DFT results

With LDA (VWN), we obtain for Zr₃Sc (P6̄m2) (lattice fixed to that of YZr₃) a density of states within about 0.2 eV of the Fermi energy of 1.219 states/eV per atom and a Fermi velocity averaged over the Fermi surface of 2.128 10⁵ m/s. With r²SCAN+rVV10, we obtain for Ta₆CSb (R3̄) a density of states within about 0.2 eV of the Fermi energy of 0.657 states/eV per atom. With N12-SX, we obtain for NbSi (Cmcm) a density of states within about 0.2 eV of the Fermi energy of 0.401 states/eV per atom and a Fermi velocity averaged over the Fermi surface of 6.813 10⁵ m/s. With r²SCAN+rVV10, we obtain for Ni₂Nb (Immm) a density of states within about 0.2 eV of the Fermi energy of 0.688 states/eV per atom and a Fermi velocity averaged over the Fermi surface of 3.885 10⁵ m/s.